DFT results

Within DD-r2SCAN, the (F_i–Al_Si) defect complex in 4H-SiC (ground-state structure at each charge state q) (remark: not checked against measurements) is found to have a relaxation volume (charge 0) of 12.6 Å³, a slope of the formation energy with tensile biaxial strain in the (001) plane (charge 0) of -188 meV/%, a slope of the formation energy with tensile strain under uniaxial stress along [100] (charge 0, minimum over orientations) of -77 meV/% and a slope of the formation energy with tensile strain under uniaxial stress along [100] (charge 0, maximum over orientations) of -71 meV/%. Within DFT-r2SCAN, La_i in ZB InP (in the most stable geometry along its diffusion pathway) (remark: a rival form or path lies close; this method missed its lab check) is found to have a relaxation volume (charge +3, Fermi level at the valence band top) of 49.7 Å³ and a relaxation volume (charge +3, Fermi level at the conduction band bottom) of 90.8 Å³. The (Vac_F–Na_Ca) defect complex in fluorite CaF2 (ground-state structure at each charge state q) was studied in DFT-r2SCAN (remark: not checked against measurements), where its relaxation volume (charge +1, Fermi level at the valence band top) equals 0.7 Å³ and its relaxation volume (charge +1, Fermi level at the conduction band bottom) equals 11.4 Å³. As on Ga's site next to C on As's site in zinc-blende GaAs (space group F-43m) (in its lowest form at each charge) was studied in DD-r2SCAN, where its relaxation volume (charge 0) equals -20.1 Å³, its slope of the formation energy with tensile biaxial strain in the (001) plane (charge 0) equals 107 meV/% and its slope of the formation energy with tensile strain under uniaxial stress along [110] (charge 0) equals 53 meV/%. Within DFT-r2SCAN, Hf on Al's site next to a vacancy of Al in theta-Al2O3 (space group C2/m) (in its lowest form at each charge) (remark: the spin is unsure; not checked against measurements) is found to have a relaxation volume (charge 0) of 6.3 Å³. Within DD-r2SCAN, the (Mg_Si–C_O) defect complex in α-quartz SiO2 (space group P3221) (ground-state structure at each charge state q) (remark: depends on the cell's size; not checked against measurements) is found to have a relaxation volume (charge -1, Fermi level at the valence band top) of 4.2 Å³ and a relaxation volume (charge -1, Fermi level at the conduction band bottom) of -16.5 Å³. Within DFT-r2SCAN, the (S_Si–N_Si) defect complex in Si-I (ground-state structure at each charge state q) is found to have a relaxation volume (charge +1, Fermi level at the valence band top) of -20.7 Å³, a relaxation volume (charge +1, Fermi level at the conduction band bottom) of -23.5 Å³, a slope of the formation energy with tensile biaxial strain in the (001) plane (charge +1, Fermi level at the valence band top) of 158 meV/%, a slope of the formation energy with tensile strain under uniaxial stress along [110] (charge +1, Fermi level at the valence band top, minimum over orientations) of -15 meV/% and a slope of the formation energy with tensile strain under uniaxial stress along [110] (charge +1, Fermi level at the valence band top, maximum over orientations) of 163 meV/%. Within DD-r2SCAN, the (Ge_Ga–Fe_Ga) defect complex in wurtzite GaN (space group P63mc) (ground-state structure at each charge state q) (remark: not checked against measurements) is found to have a relaxation volume (charge +1, Fermi level at the valence band top) of 0.3 Å³, a relaxation volume (charge +1, Fermi level at the conduction band bottom) of 6.3 Å³, a slope of the formation energy with tensile biaxial strain in the (001) plane (charge +1, Fermi level at the valence band top) of -36 meV/%, a slope of the formation energy with tensile strain under uniaxial stress along [100] (charge +1, Fermi level at the valence band top, minimum over orientations) of -13 meV/% and a slope of the formation energy with tensile strain under uniaxial stress along [100] (charge +1, Fermi level at the valence band top, maximum over orientations) of -10 meV/%. Within DFT-HSE06, the (Nb_Zr–Cl_O) defect complex in monoclinic ZrO2 (ground-state structure at each charge state q) (remark: not checked against measurements) is found to have a relaxation volume (charge +1, Fermi level at the valence band top) of 2.1 Å³ and a relaxation volume (charge +1, Fermi level at the conduction band bottom) of 1.5 Å³. Within DFT-HSE06, the (Si_N–Mg_Si) defect complex in beta-Si3N4 (space group P63/m) (ground-state structure at each charge state q) (remark: not checked against measurements) is found to have a relaxation volume (charge 0) of 6.8 Å³. The (F_O–Al_Si) defect complex in zircon-type HfSiO4 (ground-state structure at each charge state q) was studied in HSEsol (remark: not checked against measurements), where its relaxation volume (charge 0) equals 4.1 Å³, its slope of the formation energy with tensile biaxial strain in the (001) plane (charge 0) equals -31 meV/%, its slope of the formation energy with tensile strain under uniaxial stress along [100] (charge 0, minimum over orientations) equals -42 meV/% and its slope of the formation energy with tensile strain under uniaxial stress along [100] (charge 0, maximum over orientations) equals 13 meV/%. Within DFT-r2SCAN, Zr_C in C (space group Fd-3m) (ground-state structure at each charge state q) is found to have a relaxation volume (charge -1, Fermi level at the valence band top) of 16.8 Å³, a relaxation volume (charge -1, Fermi level at the conduction band bottom) of 16.0 Å³, a slope of the formation energy with tensile biaxial strain in the (001) plane (charge -1, Fermi level at the valence band top, minimum over orientations) of -888 meV/%, a slope of the formation energy with tensile biaxial strain in the (001) plane (charge -1, Fermi level at the valence band top, maximum over orientations) of -763 meV/%, a slope of the formation energy with tensile strain under uniaxial stress along [110] (charge -1, Fermi level at the valence band top, minimum over orientations) of -438 meV/% and a slope of the formation energy with tensile strain under uniaxial stress along [110] (charge -1, Fermi level at the valence band top, maximum over orientations) of -376 meV/%. The (Nb_Hf–Ba_Hf) defect complex in m-HfO2 (ground-state structure at each charge state q) was studied in DD-r2SCAN (remark: the pair may not be bound; not checked against measurements), where its relaxation volume (charge -3, Fermi level at the valence band top) equals 22.4 Å³ and its relaxation volume (charge -3, Fermi level at the conduction band bottom) equals 18.6 Å³. Within DFT-PBEsol, the (Vac_Ta–Cr_Ta) defect complex in WC-type TaN (in the most stable geometry along its diffusion pathway) (remark: not checked against measurements) is found to have a relaxation volume of -8.4 Å³, a local moment on the solute of 0.0 μB and a change in the total moment from the defect of 0.0 μB. Within DD-r2SCAN, the (Zr_Al–Be_Al) defect complex in wurtzite AlN (ground-state structure at each charge state q) (remark: not checked against measurements) is found to have a relaxation volume (charge +1, Fermi level at the valence band top) of 6.9 Å³, a relaxation volume (charge +1, Fermi level at the conduction band bottom) of 13.9 Å³, a slope of the formation energy with tensile biaxial strain in the (001) plane (charge +1, Fermi level at the valence band top) of -53 meV/%, a slope of the formation energy with tensile strain under uniaxial stress along [100] (charge +1, Fermi level at the valence band top, minimum over orientations) of -22 meV/% and a slope of the formation energy with tensile strain under uniaxial stress along [100] (charge +1, Fermi level at the valence band top, maximum over orientations) of -17 meV/%. Within HSEsol, the (In_Sn–F_O) defect complex in tetragonal rutile SnO2 (ground-state structure at each charge state q) (remark: not checked against measurements) is found to have a relaxation volume (charge +1, Fermi level at the valence band top) of 5.2 Å³ and a relaxation volume (charge +1, Fermi level at the conduction band bottom) of 13.8 Å³. Within DFT-HSE06, the (H_i–Zn_In) defect complex in c-In2O3 (ground-state structure at each charge state q) (remark: not checked against measurements) is found to have a relaxation volume (charge 0) of -1.3 Å³, a slope of the formation energy with tensile biaxial strain in the (001) plane (charge 0, minimum over orientations) of -16 meV/%, a slope of the formation energy with tensile biaxial strain in the (001) plane (charge 0, maximum over orientations) of 71 meV/%, a slope of the formation energy with tensile strain under uniaxial stress along [110] (charge 0, minimum over orientations) of -14 meV/% and a slope of the formation energy with tensile strain under uniaxial stress along [110] (charge 0, maximum over orientations) of 36 meV/%. The (Zn_Ga–S_O) defect complex in beta-Ga2O3 (space group C2/m) (ground-state structure at each charge state q) was studied in DD-r2SCAN (remark: not checked against measurements), where its relaxation volume (charge +1, Fermi level at the valence band top) equals 12.3 Å³, its relaxation volume (charge +1, Fermi level at the conduction band bottom) equals 19.5 Å³, its slope of the formation energy with tensile biaxial strain in the (001) plane (charge +1, Fermi level at the valence band top) equals -140 meV/% and its slope of the formation energy with tensile strain under uniaxial stress along [100] (charge +1, Fermi level at the valence band top) equals 16 meV/%. The (Si_Y–F_O) defect complex in cubic Y2O3 (ground-state structure at each charge state q) was studied in DD-r2SCAN (remark: not checked against measurements), where its relaxation volume (charge +2, Fermi level at the valence band top) equals -11.7 Å³, its relaxation volume (charge +2, Fermi level at the conduction band bottom) equals -2.3 Å³, its slope of the formation energy with tensile biaxial strain in the (001) plane (charge +2, Fermi level at the valence band top, minimum over orientations) equals 82 meV/%, its slope of the formation energy with tensile biaxial strain in the (001) plane (charge +2, Fermi level at the valence band top, maximum over orientations) equals 131 meV/%, its slope of the formation energy with tensile strain under uniaxial stress along [110] (charge +2, Fermi level at the valence band top, minimum over orientations) equals 19 meV/% and its slope of the formation energy with tensile strain under uniaxial stress along [110] (charge +2, Fermi level at the valence band top, maximum over orientations) equals 69 meV/%. Within r2SCAN (VASP), Ga on B's site at the coherent twin boundary on (111) in BAs (space group F-43m) (a rotation twin, charge 0) is found to have a relaxation volume (far from the fault) of 15.6 Å³. The (Li_i–N_O) defect complex in wurtzite ZnO (space group P63mc) (ground-state structure at each charge state q) was studied in DD-r2SCAN (remark: not checked against measurements), where its relaxation volume (charge +1, Fermi level at the valence band top) equals 7.3 Å³, its relaxation volume (charge +1, Fermi level at the conduction band bottom) equals 9.7 Å³, its slope of the formation energy with tensile biaxial strain in the (001) plane (charge +1, Fermi level at the valence band top) equals -124 meV/%, its slope of the formation energy with tensile strain under uniaxial stress along [100] (charge +1, Fermi level at the valence band top, minimum over orientations) equals -35 meV/% and its slope of the formation energy with tensile strain under uniaxial stress along [100] (charge +1, Fermi level at the valence band top, maximum over orientations) equals -34 meV/%. Within DFT-r2SCAN, the (Vac_O–Sb_Ge) defect complex in rutile GeO2 (ground-state structure at each charge state q) (remark: not checked against measurements) is found to have a relaxation volume (charge +1, Fermi level at the valence band top) of 7.4 Å³, a relaxation volume (charge +1, Fermi level at the conduction band bottom) of 15.6 Å³, a slope of the formation energy with tensile biaxial strain in the (001) plane (charge +1, Fermi level at the valence band top) of -175 meV/% and a slope of the formation energy with tensile strain under uniaxial stress along [100] (charge +1, Fermi level at the valence band top) of -46 meV/%. Within DD-r2SCAN, Y_Ga in CuAu-I ordered In0.5Ga0.5As (space group P-4m2) (alloy with ordered site occupancies, energetically preferred defect structure taken separately for each charge) (remark: not checked against measurements) is found to have a relaxation volume (charge 0) of 21.4 Å³, a slope of the formation energy with tensile biaxial strain in the (001) plane (charge 0) of -122 meV/% and a slope of the formation energy with tensile strain under uniaxial stress along [100] of the tetragonal cell (charge 0) of -60 meV/%.